DFT results

## Rh3Ni3Ru2Al8 in No. 123, P4/mmm atomic arrangement with 67% mixed pairs
HSE03+SOC results
remark: doubtful: it includes the strain energy of another functional's geometry
total energy minus that of the P4/mmm configuration in which 50% of pairs are unlike: 17.19 meV/atom